Calculated properties

At the DD-RSH-CAM level, a substitutional vanadium impurity at the Ti site in rhombohedral BTO [#160] (remark: this method missed its lab check on levels) shows an E_ZPL (hole capture, initial charge -1) of 2.72 eV, a Franck–Condon relaxation energy on hole trapping by the -1 charge state of 1.47 eV, an average vibrational quantum for hole capture by a center of charge -1 of 69 meV, a lower bound to the Huang-Rhys S factor for hole capture at a centre in charge state -1 of 21.3, a ΔEb (classical, nonradiative hole capture, q = -1) of 0.26 eV and a vertical emission energy for radiative hole capture by the -1 state of 1.25 eV. At the r²SCAN with HSE06 band edges level, a Zr_{Al} center in magnesium aluminum oxide spinel [#227] (remark: this method missed its lab check on levels) shows an E_ZPL (hole capture, initial charge 0) of 5.80 eV, a Franck–Condon relaxation energy on hole trapping by the 0 charge state of 1.35 eV, an average vibrational quantum for hole capture by a center of charge 0 of 79 meV, a lower bound to the Huang-Rhys S factor for hole capture at a centre in charge state 0 of 17.1, a ΔEb (classical, nonradiative hole capture, q = 0) of 3.67 eV and a 300 K emission peak width (FWHM) for capture of a VBM hole by the 0 charge state of 0.81 eV. At the r²SCAN with HSE06 band edges + a polaron self-interaction correction level, a Hf_{In} center in InAl₃As₄ [#215] (ordered phase of the alloy) (remark: this method missed its lab check on levels) shows an E_ZPL (hole capture, initial charge 0) of 1.64 eV, a Franck–Condon relaxation energy on hole trapping by the 0 charge state of 0.09 eV and a 300 K emission peak width (FWHM) for capture of a VBM hole by the 0 charge state of 0.16 eV. According to DD-RSH-CAM, interstitial Ag in Aurivillius-phase SrBi2Ta2O9 [Cmc21] (remark: a lower state may be missing; a charge may not be stable; this method missed its lab check on levels) has a zero-phonon line energy E_ZPL for capture of an electron by the defect with charge +2 of 3.11 eV, an E_rel (e⁻ capture at q = +2) of 1.49 eV, an avg. phonon energy (e⁻ capture at q = +2) of 56 meV, a classical NMP barrier (e⁻ capture, initial charge state +2) of 0.44 eV, an Eem (radiative e⁻ capture, initial charge +2) of 1.62 eV and an emission linewidth at 300 K for electron capture by the +2 charge state of 0.77 eV. At the r²SCAN with HSE06 band edges level, a Rh_{Mg} center in MgZnO₂ [#26] (ordered phase of the alloy) shows an E_ZPL (hole capture, initial charge 0) of 1.97 eV, a Franck–Condon relaxation energy on hole trapping by the 0 charge state of 1.03 eV and a ΔEb (classical, nonradiative hole capture, q = 0) of 0.21 eV. According to r²SCAN with HSE06 band edges, a Co_{Hf} center in HZO [#2] (ordered phase of the alloy) (remark: this method missed its lab check on levels) has a zero-phonon line energy E_ZPL for capture of an electron by the defect with charge -1 of 3.01 eV, an E_rel (e⁻ capture at q = -1) of 0.83 eV, an avg. phonon energy (e⁻ capture at q = -1) of 70 meV, a lower bound on the Huang–Rhys factor S for electron capture in charge state -1 of 11.8, a classical NMP barrier (e⁻ capture, initial charge state -1) of 1.43 eV and an emission linewidth at 300 K for electron capture by the -1 charge state of 0.61 eV. At the DD-RSH-CAM level, an Au_{Ga} center in GaAl₇N₈ [#8] (ordered phase of the alloy) shows an E_ZPL (hole capture, initial charge -2) of 3.13 eV, a Franck–Condon relaxation energy on hole trapping by the -2 charge state of 0.55 eV, an average vibrational quantum for hole capture by a center of charge -2 of 78 meV, a lower bound to the Huang-Rhys S factor for hole capture at a centre in charge state -2 of 7.0, a ΔEb (classical, nonradiative hole capture, q = -2) of 3.03 eV and a vertical emission energy for radiative hole capture by the -2 state of 2.58 eV. At the DD-RSH-CAM level, As on Se's site in MgZn7Se8 [F-43m] (an ordered alloy, on the 16e site with 4 Zn neighbours at a mean 2.47 Å) (remark: a charge may not be stable; this method missed its lab check on levels) shows a zero-phonon line energy E_ZPL for capture of an electron by the defect with charge 0 of 2.18 eV, an E_rel (e⁻ capture at q = 0) of 0.46 eV, an avg. phonon energy (e⁻ capture at q = 0) of 24 meV, a lower bound on the Huang–Rhys factor S for electron capture in charge state 0 of 19.0, a classical NMP barrier (e⁻ capture, initial charge state 0) of 1.60 eV and an Eem (radiative e⁻ capture, initial charge 0) of 1.72 eV. According to DD-RSH-CAM, a K_{Al} center in YAl₃N₄ [#8] (ordered alloy, Wyckoff position 2a, coordinated by 4 N at an average distance of 1.95 Å) has a zero-phonon line energy E_ZPL for capture of an electron by the defect with charge -1 of 2.19 eV, an E_rel (e⁻ capture at q = -1) of 0.92 eV, an avg. phonon energy (e⁻ capture at q = -1) of 62 meV, a lower bound on the Huang–Rhys factor S for electron capture in charge state -1 of 14.8, a classical NMP barrier (e⁻ capture, initial charge state -1) of 0.44 eV and an Eem (radiative e⁻ capture, initial charge -1) of 1.27 eV. According to r²SCAN with HSE06 band edges + a polaron self-interaction correction, a Ba_{Al} center in InAl₃P₄ [#215] (ordered phase of the alloy) (remark: this method missed its lab check on levels) has a zero-phonon line energy E_ZPL for capture of an electron by the defect with charge 0 of 1.32 eV, an E_rel (e⁻ capture at q = 0) of 0.29 eV, an avg. phonon energy (e⁻ capture at q = 0) of 26 meV, a classical NMP barrier (e⁻ capture, initial charge state 0) of 0.94 eV and an emission linewidth at 300 K for electron capture by the 0 charge state of 0.30 eV. At the r²SCAN with HSE06 band edges level, a Feᵢ center in Ga₇AlAs₈ [#216] (ordered phase of the alloy) (remark: a lower state may be missing) shows an E_ZPL (hole capture, initial charge 0) of 1.04 eV, a Franck–Condon relaxation energy on hole trapping by the 0 charge state of 0.16 eV, an average vibrational quantum for hole capture by a center of charge 0 of 24 meV, a lower bound to the Huang-Rhys S factor for hole capture at a centre in charge state 0 of 6.6, a ΔEb (classical, nonradiative hole capture, q = 0) of 1.24 eV and a 300 K emission peak width (FWHM) for capture of a VBM hole by the 0 charge state of 0.22 eV. At the r²SCAN with HSE06 band edges level, a Wᵢ center in zircon (ZrSiO₄) (remark: a lower state may be missing; an unsure finite-size correction) shows a zero-phonon line energy E_ZPL for capture of an electron by the defect with charge +3 of 3.41 eV, an E_rel (e⁻ capture at q = +3) of 0.87 eV, an avg. phonon energy (e⁻ capture at q = +3) of 77 meV, a lower bound on the Huang–Rhys factor S for electron capture in charge state +3 of 11.3, a classical NMP barrier (e⁻ capture, initial charge state +3) of 1.85 eV and an emission linewidth at 300 K for electron capture by the +3 charge state of 0.64 eV. According to DD-RSH-CAM, a Nb_{Al} center in zinc-blende aluminium phosphide has a zero-phonon line energy E_ZPL for capture of an electron by the defect with charge +1 of 1.44 eV, an E_rel (e⁻ capture at q = +1) of 0.19 eV, an avg. phonon energy (e⁻ capture at q = +1) of 47 meV, a lower bound on the Huang–Rhys factor S for electron capture in charge state +1 of 4.0, a classical NMP barrier (e⁻ capture, initial charge state +1) of 2.10 eV and an Eem (radiative e⁻ capture, initial charge +1) of 1.25 eV. According to r²SCAN+rVV10 with HSE06 band edges, Fe on Mg's site in Mg3CdTe4 [P-43m] (an ordered alloy) (remark: this method missed its lab check on levels) has a zero-phonon line energy E_ZPL for capture of an electron by the defect with charge +1 of 1.92 eV, an E_rel (e⁻ capture at q = +1) of 0.21 eV, an avg. phonon energy (e⁻ capture at q = +1) of 25 meV, a lower bound on the Huang–Rhys factor S for electron capture in charge state +1 of 8.4, a classical NMP barrier (e⁻ capture, initial charge state +1) of 3.53 eV and an emission linewidth at 300 K for electron capture by the +1 charge state of 0.25 eV. According to DD-RSH-CAM, Rh on Mo's site in 2H-MoTe2 [P63/mmc] has an E_ZPL (hole capture, initial charge -1) of 0.64 eV. At the DD-RSH-CAM level, Ir on B's site in zinc-blende BP [F-43m] shows a zero-phonon line energy E_ZPL for capture of an electron by the defect with charge +1 of 1.10 eV.